DFT results

| formula | symmetry | functional | remark | excess enthalpy over a mechanical mixture of Cm InGaSb2 and Cm AlGaSb2 [meV/atom] |
|---|---|---|---|---|
| Al3InGa4Sb8 | P1 | HSE06 | doubtful: it includes the strain energy of another functional's geometry | 2.251 |